Computed values

sapphire (alumina), complex formed by hydrogen in an interstitial position and hydrogen in an interstitial position, q = 0 by r2SCAN => Al Bader charge averaged over 2 atoms located 1.9 Å from the center of the defect 2.52 e, O Bader charge averaged over 6 atoms located 2.1 Å from the center of the defect -1.67 e, Al Bader charge averaged over 6 atoms located 2.8 Å from the center of the defect 2.51 e